Calculated properties

The band of the O-H stretch of hydrogen-bonded OH bonded to Si (one mode per cell) at the reacting site after the step O-HfI3* + NH3 → O-HfI2(NH2)* + HI (earlier: HfI4 binds at O-H and loses I as HI) on hydroxylated α-cristobalite SiO2(101) (single silanols, 4.9 OH/nm²) (slab model with a cell area of 1.6 nm²) was studied in GGA-PBEsol (remark: not checked against measurements; another conformer than in r2SCAN+rVV10; the product may have lower forms), where its out-of-plane IR intensity per cell equals 420 km/mol.

The band of the bend of CH bonded to two C (the 3rd highest in wavenumber of 9 such; 2 modes per cell) at the reacting site after the step Si-H* + SiPh(OMe)3 → Si-SiPh(OMe)2* + MeOH on H/Si(100)-(2×1) at 1 ML coverage (one H on each dimerized Si) (slab model with a cell area of 1.2 nm²) was studied in rev-vdW-DF2 (remark: not checked against measurements; the product may have lower forms), where its out-of-plane IR intensity per cell equals 0.2 km/mol.